Computed values

Formula, Space group, Case, Method, Remark, Result
clean (0001) surface of β-Si3N4, -, "surface Si atom (bonded to 3 N, and to N of the adsorbate; 0.1 Å below the adsorbate-free surface's top heavy atom) beside the adsorbed product of the step Hf(NEtMe)4 → Hf(NEtMe)3* + NEtMe*, coverage 0.67 per nm²", r2SCAN on r2SCAN+rVV10 geometries, "the surface is metastable, as it has a lower form; the product may have lower forms", initial-state Bader charge of Si (no core hole) 3.06 e; Bader charge of Si with the core hole (hole charge included) 2.99 e
silicon–titanium neutral-atom pair in isolation, -, "lowest electronic state found, relative to the separate atoms", scalar-relativistic LDA, not checked against measurements, interaction potential at an internuclear distance of 0.45 Å 915.8 eV; interaction potential at an internuclear distance of 0.5 Å 679.1 eV; interaction potential at an internuclear distance of 0.6 Å 403.4 eV; interaction potential at an internuclear distance of 0.7 Å 260.0 eV; interaction potential at an internuclear distance of 0.8 Å 172.3 eV; interaction potential at an internuclear distance of 0.9 Å 109.0 eV
the gas-phase dissociative ionization e⁻ + Al(vinyl)Cl2 → AlCl2 + C2H3⁺ + 2 e⁻, -, -, CCSD(T)//ωB97X-D3(BJ), not checked against measurements, thermodynamic threshold energy at 0 K 12.57 eV
amorphous HfO2 with 6.7 OH/nm², -, "bis(ethylcyclopentadienyl)ruthenium adsorbed on a full inhibitor layer of acetylacetone (enol) (bound by Hacac + OH* → C5H7O2* + H2O; 3.3 per nm²), 1.19 nm² cell", transition-state theory on HSE06-D3(BJ)//r2SCAN+rVV10, not checked against measurements; crowded by its periodic images; one patch of a glass that a learned potential made; with estimated vibrations, Arrhenius parameter Ea of molecular desorption at 250 °C 0.75 eV; base-10 logarithm of the rate constant for desorption of the intact molecule in s⁻¹ at 150 °C 9.3; base-10 logarithm of the rate constant for desorption of the intact molecule in s⁻¹ at 250 °C 11.1; base-10 logarithm of the rate constant for desorption of the intact molecule in s⁻¹ at 350 °C 12.2
La4Pb3, #220, r2SCAN structure, DFT (PBEsol), "its Fermi surface is small, so slight doping could change this greatly; it has a gap, or nearly one, in some functional, so may be no metal", Sharvin conductance per unit area through the (001) plane 0.0180 ×10¹⁵ S/m²; Sharvin conductance per unit area through the (110) plane 0.0164 ×10¹⁵ S/m²; Sharvin conductance per unit area through the (111) plane 0.0169 ×10¹⁵ S/m²
clean p(2×2)-reconstructed Si(100) surface with asymmetric (buckled) dimers after uptake of 6.8 HCl/nm², -, 1.18 nm² cell, r2SCAN+rVV10, "a rebuilt layer, which a real surface needn't reach", mean Bader charge of added Cl bonded to 1 Si -0.76 e; average Cl–Si bond length of added Cl bonded to 1 Si 2.051 Å
HF adsorbed at the bare (110) facet of GaP, -, "coverage 0.80 per nm², intact", r2SCAN+rVV10, -, closest bonding distance of adsorbate F to surface Ga 2.25 Å; largest change in F-H bond length on adsorption 0.055 Å
amorphous In-Ga-Zn-O (In:Ga:Zn = 1:3:6), -, "Zn atom (bonded to 4 O; 3.75 Å from the defect) at an O vacancy (charge +2; the missing O was bonded to 1 In, 2 Ga and 1 Zn; nearest metals Zn at 2.3 Å, In at 2.6 Å, Ga at 2.8 Å, Ga at 2.9 Å and Ga at 3.1 Å)", DFT (r2SCAN), such values missed their lab check; a learned potential made the glass, ⁶⁷Zn quadrupolar coupling constant C_Q 42.0 MHz; electric field gradient asymmetry parameter 0.11
"model SiOCH: methylated a-SiO2, 2.8 Si-CH3 nm⁻², 1.4 OH nm⁻²", -, "reaction O-H* + SiH3(NiPr2) → O-SiH3* + HNiPr2 (SiH3(NiPr2) = (diisopropylamino)silane), 1.45 nm² cell, gas at 10 Pa", transition-state theory on HSE06-D3(BJ)//r2SCAN+rVV10, r2SCAN+rVV10 missed its lab check on sticking probabilities; one patch of a glass that a learned potential made; the slab may have a lower form, "lg(r_net / s⁻¹) per site, competing pathways excluded, T = 150 °C 1.5; lg(r_net / s⁻¹) per site, competing pathways excluded, T = 250 °C 0.6; lg(r_net / s⁻¹) per site, competing pathways excluded, T = 350 °C 0.1; lg(r_net / s⁻¹) per site, competing pathways excluded, T = 450 °C -0.3"
clean RuAl(110) slab, -, "surface Al atom (bonded to 6 Ru and 3 Al, and to S of the adsorbate; level with the adsorbate-free surface's top heavy atom) beside reacted COS (split into CO (on Ru) and S (on Al and Ru)), coverage 1.00 per nm²", r2SCAN ΔSCF on r2SCAN+rVV10 geometries, "its lab check passed, but had no case like this; other products may be lower", "Al 2p3/2 binding energy shift relative to the substrate peak 0.70 eV; Al 2p3/2 XPS shift due to initial-state effects, measured from the substrate's own peak 0.79 eV; Al 2p3/2 core-level shift from the substrate line (final-state part only) -0.09 eV"
reaction NH3* → NH2* + H* on Ru(0001) precovered with 1.3 dmpd per nm², -, "1.59 nm² cell, dmpd: 2,4-dimethylpentadienyl", harmonic transition-state theory on r2SCAN+rVV10//rev-vdW-DF2, the same calculation in rev-vdW-DF2 missed its lab check on clean surfaces' barriers, "log10 of the forward rate constant in s⁻¹ at 200 °C 3.1; log10 of the forward rate constant in s⁻¹ at 300 °C 4.8; log10 of the forward rate constant in s⁻¹ at 400 °C 6.0; log10 of the site-normalized backward rate constant in s⁻¹ at unit coverages, 300 °C 1.1"
gaseous As(O)H2, -, name: dihydridooxoarsenic, ωB97X-D3(BJ), -, As Hirshfeld charge 0.30 e; O Hirshfeld charge -0.31 e; Hirshfeld charge on each H atom 0.01 e; Hirshfeld Nα − Nβ for the As atom 0.34; Hirshfeld Nα − Nβ for the O atom 0.55; spin population (Hirshfeld) of each hydrogen atom 0.06
ordered Hf0.5Zr0.5O2, #7, "defect pair of a substitutional Al impurity at the Hf site and a substitutional N impurity at the O site (Al_Hf–N_O), an ordered alloy, in its lowest form at each charge", DD-r2SCAN, the pair may not be bound; not checked against measurements, "P_min (q = -2, EF at VBM), lowest principal value of the elastic dipole tensor Pij (P > 0 for expansion) -4.4 eV; second-largest principal value of the elastic dipole tensor Pij at q = -2 with the Fermi level at the valence band edge (positive sign for expansion) -1.3 eV; largest principal elastic dipole component, q = -2, Fermi level referenced to and set at the VBM (positive sign for lattice dilation) 8.6 eV"
gallium–xenon neutral-atom pair in isolation, -, "lowest electronic state found, the interaction energy over the bare nuclei's repulsion", scalar-relativistic r2SCAN, not checked against measurements, Coulomb screening function at an internuclear distance of 1.3 Å 0.00309; Coulomb screening function at an internuclear distance of 1.4 Å 0.00232; Coulomb screening function at an internuclear distance of 1.5 Å 0.00174; Coulomb screening function at an internuclear distance of 1.6 Å 0.00131; Coulomb screening function at an internuclear distance of 1.8 Å 0.000740; Coulomb screening function at an internuclear distance of 2 Å 0.000416
In-Ga-O in the amorphous phase (In:Ga at. ratio 3:1), -, "O atom (bonded to 3 In and 1 Ga; 2.70 Å from the defect) at interstitial H (charge -1; as a hydroxyl; nearest metals In at 2.6 Å, Ga at 2.8 Å, Ga at 2.8 Å, In at 2.9 Å and Ga at 3.0 Å)", DFT (r2SCAN), "not checked against measurements; a learned potential made the glass; it may ionize in a larger cell; metals trap two of the electrons, and in HSE06 such forms are almost never as stable as charge +1; without the cell's charged background, about 0.2 eV higher per unit of positive charge; with the core hole its sign may differ", initial-state O 1s core-level binding energy shift relative to the O average in the defect-free film 0.12 eV; initial-state O 1s core-level shift (CLS) from the same atom's binding energy in the pristine structure -0.31 eV
gas-phase dissociative electron attachment e⁻ + Pd(allyl)F → PdF + allyl⁻, -, -, ωB97M-V//ωB97X-D3(BJ), "not checked against measurements; unsure, as CCSD(T) disagrees", thermodynamic threshold energy at 0 K 2.05 eV
Cl adsorbed on free-standing monolayer 1T-PtSe2, -, -, r2SCAN+rVV10, not checked against measurements, binding energy of the free neutral atom to the sheet (positive if bound) 1.32 eV
gaseous GeBr, -, name: bromogermylidyne radical, ωB97M-V//ωB97X-D3(BJ), not checked against measurements, IE_v 7.38 eV; adiabatic IE 7.26 eV; electron affinity (vertical) 1.14 eV; adiabatic electron affinity 1.32 eV; VDE of the anion 1.46 eV
adsorbed layer of CH on Si-terminated NbSi2(10-12), -, 1.53 nm² cell, rev-vdW-DF2, the surface itself rearranges, eΦ at an adsorbate coverage of 7.8 per nm² 4.18 eV; Bader net charge per adsorbed species (mean) at 7.8/nm² -1.65 e; eΦ at an adsorbate coverage of 9.8 per nm² 4.18 eV; Bader net charge per adsorbed species (mean) at 9.8/nm² -1.63 e; eΦ at an adsorbate coverage of 10.4 per nm² 4.08 eV; Bader net charge per adsorbed species (mean) at 10.4/nm² -1.66 e
Ti(N(CH3)2)2Cp adsorbed on Si-terminated TiSi(210) (axes b < c < a), -, -, rev-vdW-DF2, this method missed its lab check, "formation energy relative to Ti(s), CH4(g), NH3(g) and H2(g) 5.67 eV"
amorphous-phase InGaZnO4, -, "O atom (neighbours Ga at 1.89 Å (which has 4 O), Zn at 2.00 Å (4 O), Zn at 2.12 Å (4 O), Zn at 2.13 Å (4 O); 2.41 Å from the defect) at an O vacancy (charge 0; the missing O was bonded to 1 In and 3 Zn; nearest metals In at 1.5 Å, Zn at 2.0 Å, Zn at 2.1 Å, Zn at 2.2 Å and Ga at 3.9 Å)", r2SCAN with a full core hole, such values missed their lab check; a learned potential made the glass, O K-edge absorption onset shift relative to the same atom without the defect -0.09 eV; shift of the intensity-weighted mean energy of the O K-edge absorption vs. the same atom with the defect absent -0.15 eV
4H-SiC, -, "interstitial Co atom (Co_i), 4H polytype, charge +1, spin 1, about C3v symmetry, nucleus: Si with 4 C at 1.81 to 1.98 Å and 1 Co at 2.12 Å, 2.12 Å from the atom with the most spin, mean of 3 alike", DD-PBE0 on HSE06 geometries, -, N↑ − N↓ in the atom's Voronoi cell 0.009 electrons
amorphous In-Ga-Zn-O (In:Ga:Zn = 3:1:2), -, "Zn atom (neighbours O at 1.91, 2.01 and 2.05 Å; H at 1.67 Å; nearest metal Zn at 2.66 Å; 1.67 Å from the defect) at an O vacancy holding one H (charge -1; as H on metal; the missing O was bonded to 2 In and 2 Zn; nearest metals In at 1.3 Å, In at 1.7 Å, In at 2.8 Å, Zn at 3.8 Å and Ga at 3.8 Å)", DFT (r2SCAN), "not checked against measurements; a learned potential made the glass; metals trap two of the electrons, and in HSE06 such forms are almost never as stable as charge +1; without the cell's charged background, about 0.2 eV higher per unit of positive charge; with the core hole its sign may differ", initial-state Zn 1s core-level binding energy shift relative to the Zn average in the defect-free film 0.54 eV; initial-state Zn 1s core-level shift (CLS) from the same atom's binding energy in the pristine structure 0.42 eV
LiTaO3, #161, "LiNbO3-type structure, in tension along [10-1-1], other stresses relaxed", DFT (PBEsol), -, tensile stress (true) at 1% extension 2.30 GPa; tensile stress (true) at 2.5% extension 5.20 GPa; tensile stress (true) at 5% extension 8.52 GPa; tensile stress (true) at 6.2% extension 9.57 GPa; tensile stress (true) at 7.5% extension 10.1 GPa; tensile stress (true) at 8.5% extension 10.2 GPa
Au_2 on clean α-Al2O3(0001), -, lowest flat-lying form, r2SCAN+rVV10, the flat form isn't level, "shortest Au-Au distance in the cluster 2.53 Å; closest contact with a surface O atom 2.15 Å; cluster charge by Bader (QTAIM) partitioning -0.16 e; Σm_Hirshfeld over the cluster atoms (spin only) 0.0 Bohr magnetons; E_adh, frozen free-cluster reference (positive = bound) 2.14 eV"
wurtzite GaN, P63mc, "B on Ga's site next to interstitial N, charge 0, spin 1/2, about Cs symmetry, nucleus: B with 4 N at 1.50 to 1.65 Å, part of the defect, 1.5 Å from the atom with the most spin", DD-PBE0 on HSE06 geometries, -, a_iso(¹¹B) -17.6 MHz; axial part b of the boron-11 hyperfine tensor (where A∥ = a + 2b) 2.64 MHz; CQ(¹¹B) -0.54 MHz; N↑ − N↓ in the atom's Voronoi cell 0.001 electrons
surface reaction AlH2(CH3)_ads → AlH2_ads + CH3_ads at the Al/Sc-terminated (111) surface of Al3Sc, -, -, harmonic transition-state theory on RPBE//rev-vdW-DF2, -, "log10 of the forward rate constant in s⁻¹ at 200 °C 1.9; log10 of the forward rate constant in s⁻¹ at 300 °C 3.7; log10 of the forward rate constant in s⁻¹ at 400 °C 4.9; log10 of the site-normalized backward rate constant in s⁻¹ at unit coverages, 300 °C 7.7; log10 of the fraction of gas-phase collisions with the surface that lead to reaction at 300 °C -1.2"
t-ZrO2, -, substitutional Zn impurity at the Zr site (Zn_Zr), r2SCAN with HSE06 band edges, -, "zero-phonon energy for electron capture at a centre of charge 0 3.78 eV; reorganization energy for electron capture by the q = 0 defect 3.60 eV; average phonon energy ⟨ħω⟩ for electron trapping at a defect of charge 0 58 meV; Huang–Rhys factor S (lower bound, electron capture, q = 0) 62.2; configuration-coordinate crossing-point barrier for electron capture by the 0 charge state 0.00 eV"
gas-phase reaction AlMe2(OtBu) → AlMe2(OH) + Me2C=CH2, -, -, transition-state theory on r2SCAN-D4//PBE0-D3(BJ), not checked against measurements, log10(k∞/s⁻¹) at 200 °C -12.2; log10(k∞/s⁻¹) at 300 °C -7.6; log10(k∞/s⁻¹) at 400 °C -4.4
"La2O3(0001) (hexagonal, bare surface)", -, "reaction LaCl3(PEt3)* + 3 H* (on O) → La vacancy holding 3 H + LaCl3(PEt3)(g) at a top La atom (originally bonded to 6 O), 1.20 nm² cell", ωB97M-V//r2SCAN+rVV10, not checked against measurements; a state may be metastable, ΔE_des of the etch product 4.92 eV
amorphous-phase Ga2O3, -, "O atom (bonded to 3 Ga; 3.28 Å from the defect) at interstitial H (charge -1; as a hydroxyl; nearest metals Ga at 2.4 Å, Ga at 2.6 Å, Ga at 2.7 Å, Ga at 2.8 Å and Ga at 2.9 Å)", DFT (r2SCAN), "such values missed their lab check; a learned potential made the glass; metals trap two of the electrons, and in HSE06 such forms are almost never as stable as charge +1; includes a lasting rearrangement of the glass", NQCC C_Q for ¹⁷O 4.38 MHz; electric field gradient asymmetry parameter 0.55
amorphous Ta2O5 with 4.7 OH/nm², -, "reaction Ru(dmbd)(CO)3 → Ru(dmbd)(CO)2* + CO (Ru(dmbd)(CO)3 = tricarbonyl(2,3-dimethylbutadiene)ruthenium), 1.27 nm² cell, gas at 10 Pa", transition-state theory on HSE06-D3(BJ)//r2SCAN+rVV10, not checked against measurements; one patch of a glass that a learned potential made; other bonds change too; the slab has a lower form, "Arrhenius activation energy for desorption of the gaseous product at 250 °C 0.20 eV; lg(k_des/s⁻¹) for gaseous product desorption, T = 250 °C 12.2"